First-principles data

Crystal & Symmetry & experiment & Theory & Largest atomic moment [μB] & Magnetisation [T] & Size of the spin polarisation at Fermi level [%] & Lead of parallel spins over the best other order [meV per magnetic atom] \\
\hline
LiNi4O5 & C2/m & - & r2SCAN+U & 1.62 & 0.00 & 0.00 & -13 \\
full-Heusler Fe$_2$MnSi & - & saturation moment per atom = 0.583 μB (L2_1) & r²SCAN & 2.76 & 0.00 & 0.00 & -50 \\